According to r²SCAN, the (01-18) face of V2HfC2 [R-3m, no. 166] has a specific surface energy of 2.25 J m⁻².

At the r²SCAN level, the (110) face of η-Ni6Mo6C (without spin polarization) shows a specific surface energy of 2.98 J m⁻².

According to r²SCAN, the (11-22) face of Nb3AlO6 [P6322, no. 182] has a specific surface energy of 1.83 J m⁻².

At the r²SCAN level, the (001) face of Au2Nb [I4/mmm, no. 139] shows a specific surface energy of 1.16 J m⁻².

At the r²SCAN+U+rVV10 level, the (100) surface of Ca2PbBiMn5AlO16 [Pm] shows a specific surface energy of 0.34 J m⁻².

At the r²SCAN level, the (114) surface of Ta4Ni2Rh3Ir7 [P-4m2] (no spin) shows a specific surface energy of 2.72 J m⁻².

At the r²SCAN level, the (010) face of Lu2ThC5N10 [Pmmm, no. 47] shows a specific surface energy of 0.62 J m⁻².

At the r²SCAN+rVV10 level, the (001) surface of MgSi4C3N2 [I-4m2] shows a specific surface energy of 3.07 J m⁻².